{"compound": "Sc10Ga3As3", "space_group": "P-62m", "method": "r2SCAN", "lattice constant a [Å]": 7.933, "lattice parameter c [Å]": 5.906}
{"compound": "Ga4Al4As5Sb3", "space_group": "#156", "system": "Sn dopant on a Ga site (site 2 of 4), 1 in every 12 substituted", "method": "r2SCAN", "energy of substitution [eV]": 1.2}
{"compound": "Rh5Pt3 (110)", "space_group": "#123", "system": "9.6-Å-thick slab", "method": "HSE06", "remark": "doubtful: it includes the strain energy of another functional's geometry", "surface formation energy [J m-2]": 2.4}
{"compound": "Pd4TeSe3I8", "space_group": "#8", "method": "rev-vdW-DF2", "near-Fermi-level density of states (DOS, window half-width ≈ 0.4 eV) [states/eV per atom]": 0.284}